Computed values

- AlZnSiN3 in P1, Pb_Al center, 1 in 6: r2SCAN unit-cell parameter a 5.044 Å, b-axis length 5.436 Å, c-axis lattice parameter 5.439 Å, average of the 4 shortest interatomic distances from the doping site 2.240 Å, per-atom volume change ΔV/V_0 3.979 %